First-principles data

| compound | symmetry | system | method | remark | result |
|---|---|---|---|---|---|
| Y3InO6 | Ia-3, No. 206 | - | r²SCAN | - | mean surface energy of the equilibrium shape 1.01 J/m²; share of the equilibrium shape on its main form of face 100 %; flatness of the equilibrium shape 1; elongation of the equilibrium shape 1; sphericity of the equilibrium shape 0.85; formation energy of a 5 nm particle -3.207 eV per atom |
| ScHf2Sb | I-4, No. 82 | - | r²SCAN | - | mean surface energy of the equilibrium shape 1.42 J/m²; share of the equilibrium shape on its main form of face 34 %; flatness of the equilibrium shape 1; elongation of the equilibrium shape 1.11; sphericity of the equilibrium shape 0.96; formation energy of a 5 nm particle -0.274 eV per atom |
| Ag2SiS3 | Cmc21 | - | r2SCAN+rVV10 | - | mean surface energy of the equilibrium shape 0.422 J/m²; share of the equilibrium shape on its main form of face 40 %; flatness of the equilibrium shape 1.56 |
| Hf3FeCo8 | R-3m | - | r²SCAN | - | mean surface energy of the equilibrium shape 2.44 J/m²; share of the equilibrium shape on its main form of face 29 %; flatness of the equilibrium shape 1; elongation of the equilibrium shape 1.02; sphericity of the equilibrium shape 0.98; formation energy of a 5 nm particle 0.045 eV per atom |
| Hf4CN | Imma, No. 74 | - | r²SCAN | - | mean surface energy of the equilibrium shape 1.96 J/m²; flatness of the equilibrium shape 1.071; elongation of the equilibrium shape 1.02; formation energy of a 5 nm particle -0.762 eV per atom |
| Fe2Ir | I4/mmm, No. 139 | - | r²SCAN | - | mean surface energy of the equilibrium shape 2.60 J/m²; flatness of the equilibrium shape 1; elongation of the equilibrium shape 1; sphericity of the equilibrium shape 0.96; formation energy of a 5 nm particle 0.097 eV per atom |
| HgSnBi2 | Pmmn | - | GGA-PBEsol | - | mean surface energy of the equilibrium shape 0.403 J/m²; share of the equilibrium shape on its main form of face 21 %; flatness of the equilibrium shape 1.07; elongation of the equilibrium shape 1; sphericity of the equilibrium shape 0.94; formation energy of a 5 nm particle 0.129 eV per atom |
| KSrFe4As4 | P4/mmm | - | r²SCAN | - | mean surface energy of the equilibrium shape 0.53 J/m²; share of the equilibrium shape on its main form of face 65 %; flatness of the equilibrium shape 2.313; elongation of the equilibrium shape 1; sphericity of the equilibrium shape 0.81; formation energy of a 5 nm particle -0.396 eV per atom |
| CaCuAs2O7 | P2_1/c, No. 14 | - | r²SCAN | - | mean surface energy of the equilibrium shape 0.662 J/m²; share of the equilibrium shape on its main form of face 33 %; flatness of the equilibrium shape 1.25; elongation of the equilibrium shape 1.11; formation energy of a 5 nm particle -1.626 eV per atom |
| Sr3IrZn3 | Cmcm, No. 63 | - | r2SCAN+rVV10 | - | mean surface energy of the equilibrium shape 0.69 J/m²; share of the equilibrium shape on its main form of face 28 %; flatness of the equilibrium shape 1.35; elongation of the equilibrium shape 1.12; sphericity of the equilibrium shape 0.93; formation energy of a 5 nm particle -0.091 eV per atom |
| Ti3Si4 | Cmcm, No. 63 | - | GGA-PBEsol | - | mean surface energy of the equilibrium shape 1.59 J/m²; share of the equilibrium shape on its main form of face 28 %; flatness of the equilibrium shape 1.09; elongation of the equilibrium shape 1.04; sphericity of the equilibrium shape 0.94; formation energy of a 5 nm particle -0.484 eV per atom |
| Ta2Te3 | C2/m, No. 12 | - | r2SCAN+D3 | - | mean surface energy of the equilibrium shape 0.48 J/m²; share of the equilibrium shape on its main form of face 60 %; flatness of the equilibrium shape 3.28; elongation of the equilibrium shape 1.17; sphericity of the equilibrium shape 0.72; formation energy of a 5 nm particle -0.284 eV per atom |
| TaMo | Pm-3m, No. 221 | - | r²SCAN | - | mean surface energy of the equilibrium shape 3.02 J/m²; flatness of the equilibrium shape 1; elongation of the equilibrium shape 1; sphericity of the equilibrium shape 0.96; formation energy of a 5 nm particle 0.194 eV per atom |
| Ca2Zn5Ge | P2_1/m, No. 11 | - | r2SCAN+rVV10 | - | mean surface energy of the equilibrium shape 1.08 J/m²; share of the equilibrium shape on its main form of face 18 %; flatness of the equilibrium shape 1.112; elongation of the equilibrium shape 1.03; sphericity of the equilibrium shape 0.95; formation energy of a 5 nm particle -0.187 eV per atom |
| La4Al2O9 | P2_1/c, No. 14 | - | r2SCAN+rVV10 | - | mean surface energy of the equilibrium shape 1.129 J/m²; share of the equilibrium shape on its main form of face 54 %; flatness of the equilibrium shape 1.09; elongation of the equilibrium shape 1.13; sphericity of the equilibrium shape 0.87; formation energy of a 5 nm particle -3.512 eV per atom |
| Th2Co2In | P4/mbm | - | r2SCAN+rVV10 | - | mean surface energy of the equilibrium shape 1.449 J/m²; share of the equilibrium shape on its main form of face 42 %; flatness of the equilibrium shape 1.05; elongation of the equilibrium shape 1; sphericity of the equilibrium shape 0.95; formation energy of a 5 nm particle -0.015 eV per atom |
| Li2MgPb | Fm-3m, No. 225 | - | GGA-PBEsol | - | mean surface energy of the equilibrium shape 0.644 J/m²; flatness of the equilibrium shape 1; elongation of the equilibrium shape 1; sphericity of the equilibrium shape 0.95; formation energy of a 5 nm particle -0.188 eV per atom |
| Ba3ZnGe2 | Pnma, No. 62 | - | r2SCAN+rVV10 | - | mean surface energy of the equilibrium shape 0.57 J/m²; share of the equilibrium shape on its main form of face 45 %; flatness of the equilibrium shape 1.09; elongation of the equilibrium shape 1.18; sphericity of the equilibrium shape 0.92; formation energy of a 5 nm particle -0.423 eV per atom |
| L12 YIn3 | - | - | GGA-PBEsol | - | mean surface energy of the equilibrium shape 0.815 J/m²; flatness of the equilibrium shape 1; elongation of the equilibrium shape 1; sphericity of the equilibrium shape 0.91; formation energy of a 5 nm particle -0.331 eV per atom |
| Sc3Se2S2 | Cmmm, No. 65 | - | r²SCAN | - | mean surface energy of the equilibrium shape 0.53 J/m²; share of the equilibrium shape on its main form of face 66 %; flatness of the equilibrium shape 1.025; elongation of the equilibrium shape 1.2; sphericity of the equilibrium shape 0.83; formation energy of a 5 nm particle -1.988 eV per atom |
| YPtGe | Pnma | face: (1 0 1) | r²SCAN | - | mean surface energy of the equilibrium shape 1.31 J/m²; share of the equilibrium shape on its main form of face 39.4 %; flatness of the equilibrium shape 1.19; elongation of the equilibrium shape 1.06; sphericity of the equilibrium shape 0.93; formation energy of a 5 nm particle -1.026 eV per atom |
| CrZrTe4 | P2/m | - | rev-vdW-DF2 | - | mean surface energy of the equilibrium shape 0.40 J/m²; share of the equilibrium shape on its main form of face 51 %; flatness of the equilibrium shape 2.68; elongation of the equilibrium shape 1.09; sphericity of the equilibrium shape 0.78; formation energy of a 5 nm particle -0.391 eV per atom |
| Ni7GeAs2 | Pnma, No. 62 | - | r²SCAN | with most of the surface rearranged | mean surface energy of the equilibrium shape 1.044 J/m²; share of the equilibrium shape on its main form of face 31 %; flatness of the equilibrium shape 1.21; elongation of the equilibrium shape 1.04; sphericity of the equilibrium shape 0.92; formation energy of a 5 nm particle -0.023 eV per atom |
| Cs2Mn3S4 | Ibam, No. 72 | - | r2SCAN+U | - | mean surface energy of the equilibrium shape 0.38 J/m²; flatness of the equilibrium shape 1.65; elongation of the equilibrium shape 1.01; sphericity of the equilibrium shape 0.89; formation energy of a 5 nm particle -1.217 eV per atom |
| La5Pt2O12 | C2/m, No. 12 | - | r²SCAN | - | mean surface energy of the equilibrium shape 1.03 J/m²; share of the equilibrium shape on its main form of face 41 %; flatness of the equilibrium shape 1.363; elongation of the equilibrium shape 1.12; sphericity of the equilibrium shape 0.90; formation energy of a 5 nm particle -2.589 eV per atom |
| Zr4GaC2 | P6_3/mmc, No. 194 | - | r²SCAN | - | mean surface energy of the equilibrium shape 1.903 J/m²; flatness of the equilibrium shape 1.06; elongation of the equilibrium shape 1; sphericity of the equilibrium shape 0.93; formation energy of a 5 nm particle -0.515 eV per atom |
| Na3Mg2In3 | R-3m, No. 166 | - | r2SCAN+rVV10 | - | mean surface energy of the equilibrium shape 0.49 J/m²; share of the equilibrium shape on its main form of face 30 %; flatness of the equilibrium shape 1.352; elongation of the equilibrium shape 1; sphericity of the equilibrium shape 0.93; formation energy of a 5 nm particle -0.041 eV per atom |
| wurtz-stannite Ag2CdGeS4 | - | - | r2SCAN+rVV10 | - | mean surface energy of the equilibrium shape 0.458 J/m² |
| BiCo2O6 | P-31m, No. 162 | - | GGA-PBEsol | - | mean surface energy of the equilibrium shape 0.854 J/m²; flatness of the equilibrium shape 1.43; elongation of the equilibrium shape 1; sphericity of the equilibrium shape 0.89; formation energy of a 5 nm particle -0.980 eV per atom |
| ZrAgZn | P4/nmm, No. 129 | - | r²SCAN | - | mean surface energy of the equilibrium shape 1.257 J/m²; share of the equilibrium shape on its main form of face 31 %; flatness of the equilibrium shape 1.37; elongation of the equilibrium shape 1; sphericity of the equilibrium shape 0.92; formation energy of a 5 nm particle 0.066 eV per atom |
| YHf4N6 | C2/m, No. 12 | - | r²SCAN | - | mean surface energy of the equilibrium shape 1.28 J/m²; share of the equilibrium shape on its main form of face 55 %; flatness of the equilibrium shape 1.324; elongation of the equilibrium shape 1; sphericity of the equilibrium shape 0.82; formation energy of a 5 nm particle -1.689 eV per atom |
| Hf3AlB8 | P6/mmm, No. 191 | - | r²SCAN | - | mean surface energy of the equilibrium shape 2.68 J/m²; share of the equilibrium shape on its main form of face 58 %; flatness of the equilibrium shape 1.089; sphericity of the equilibrium shape 0.94; formation energy of a 5 nm particle -0.555 eV per atom |